According to r2SCAN meta-GGA, TiPd2In2 (Pmmn) has a hyperbolic window width of 0.03 eV and an average imaginary part of the interband relative permittivity (800–2500 nm) of 35. At the r2SCAN meta-GGA level, Ba3MgIn2 (P4/mmm) shows a hyperbolic window width of 0.00 eV and an average imaginary part of the interband relative permittivity (800–2500 nm) of 31. According to r2SCAN meta-GGA, Ca6Ag5Sb (Immm) has a hyperbolic window width of 0.00 eV and an average imaginary part of the interband relative permittivity (800–2500 nm) of 27. At the r2SCAN meta-GGA level, CaMgNi (P-62m) shows a hyperbolic window width of 0.00 eV and an average imaginary part of the interband relative permittivity (800–2500 nm) of 42. According to r2SCAN meta-GGA, Cu2Si (Cmmm) has a hyperbolic window width of 0.00 eV and an average imaginary part of the interband relative permittivity (800–2500 nm) of 41. At the r2SCAN meta-GGA level, AuInGa4 (C2/m) shows a hyperbolic window width of 0.00 eV and an average imaginary part of the interband relative permittivity (800–2500 nm) of 91. At the r2SCAN meta-GGA level, Mg2HfIn4 (Cmmm) shows a hyperbolic window width of 0.00 eV and an average imaginary part of the interband relative permittivity (800–2500 nm) of 46. According to r2SCAN meta-GGA, YAu6In2 (C2/m) has a hyperbolic window width of 0.00 eV and an average imaginary part of the interband relative permittivity (800–2500 nm) of 53. According to r2SCAN meta-GGA, Ta2Nb10RhAu3 (Pmmm) has a hyperbolic window width of 0.00 eV and an average imaginary part of the interband relative permittivity (800–2500 nm) of 69. At the r2SCAN meta-GGA level, NaPt3B (P6/mmm) shows a hyperbolic window width of 0.00 eV and an average imaginary part of the interband relative permittivity (800–2500 nm) of 34. At the r2SCAN meta-GGA level, YMg3Pt2 (C2/m) shows a hyperbolic window width of 0.00 eV and an average imaginary part of the interband relative permittivity (800–2500 nm) of 45. At the r2SCAN meta-GGA level, MgAg4Zn2Ga2 (C2/m) shows a hyperbolic window width of 0.00 eV and an average imaginary part of the interband relative permittivity (800–2500 nm) of 57. At the r2SCAN meta-GGA level, Sr2RhPtZn (Imm2) shows a hyperbolic window width of 0.00 eV and an average imaginary part of the interband relative permittivity (800–2500 nm) of 22. At the r2SCAN meta-GGA level, La5ScAg6 (Immm) shows a hyperbolic window width of 0.00 eV and an average imaginary part of the interband relative permittivity (800–2500 nm) of 32. According to r2SCAN+rVV10, Y5PTe5 (C2/m) has a hyperbolic window width of 0.00 eV and an average imaginary part of the interband relative permittivity (800–2500 nm) of 3.7. At the r2SCAN meta-GGA level, AgAu3InGa (P21/m) shows a hyperbolic window width of 0.00 eV and an average imaginary part of the interband relative permittivity (800–2500 nm) of 55. At the r2SCAN meta-GGA level, Sr2Au3P (Fmmm) shows a hyperbolic window width of 0.00 eV and an average imaginary part of the interband relative permittivity (800–2500 nm) of 20. At the r2SCAN meta-GGA level, Ca3MgPd8 (R3m) shows a hyperbolic window width of 0.00 eV and an average imaginary part of the interband relative permittivity (800–2500 nm) of 40. At the r2SCAN meta-GGA level, Sr2Au4InGe3 (P-4m2) shows a hyperbolic window width of 0.00 eV and an average imaginary part of the interband relative permittivity (800–2500 nm) of 30. At the r2SCAN meta-GGA level, Ba2MgAu4In3 (P-4m2) shows a hyperbolic window width of 0.00 eV and an average imaginary part of the interband relative permittivity (800–2500 nm) of 31. At the r2SCAN meta-GGA level, Ti2CoAg (P4/mmm) shows a hyperbolic window width of 0.00 eV and an average imaginary part of the interband relative permittivity (800–2500 nm) of 35. According to r2SCAN meta-GGA, Sr2Pt5Ga4 (Fmmm) has a hyperbolic window width of 0.00 eV and an average imaginary part of the interband relative permittivity (800–2500 nm) of 43. At the r2SCAN meta-GGA level, FeCoAl12 (Amm2) shows a hyperbolic window width of 0.00 eV and an average imaginary part of the interband relative permittivity (800–2500 nm) of 58. According to r2SCAN meta-GGA, Sr2GaGe3 (Cm) has a hyperbolic window width of 0.00 eV and an average imaginary part of the interband relative permittivity (800–2500 nm) of 9.1. According to r2SCAN meta-GGA, Y2PdCuAl4 (Amm2) has a hyperbolic window width of 0.00 eV and an average imaginary part of the interband relative permittivity (800–2500 nm) of 29. At the r2SCAN meta-GGA level, La2Mg3Ag (Pmm2) shows a hyperbolic window width of 0.00 eV and an average imaginary part of the interband relative permittivity (800–2500 nm) of 52. According to r2SCAN meta-GGA, La3Au2N (C2/c) has a hyperbolic window width of 0.00 eV and an average imaginary part of the interband relative permittivity (800–2500 nm) of 30. At the r2SCAN meta-GGA level, ScRh2Ga (P4/mmm) shows a hyperbolic window width of 0.00 eV and an average imaginary part of the interband relative permittivity (800–2500 nm) of 37. According to r2SCAN meta-GGA, Ca4Mg3Al (P4/mmm) has a hyperbolic window width of 0.00 eV and an average imaginary part of the interband relative permittivity (800–2500 nm) of 17. According to r2SCAN meta-GGA, Zr3SnN2 (P63/mmc) has a hyperbolic window width of 0.00 eV and an average imaginary part of the interband relative permittivity (800–2500 nm) of 40. At the r2SCAN meta-GGA level, LaTiN2 (Pmmn) shows a hyperbolic window width of 0.00 eV and an average imaginary part of the interband relative permittivity (800–2500 nm) of 14. At the r2SCAN+rVV10 level, SrCaBi2 (P4/mmm) shows a hyperbolic window width of 1.77 eV and an average imaginary part of the interband relative permittivity (800–2500 nm) of 1.8.